formula  symmetry  method  remark  E_form [eV per atom]
LiBa2CuO4 (lithium barium copper oxide)  P4/mmm, No. 123  BEEF-vdW  doubtful: it includes the strain energy of another functional's geometry  -1.91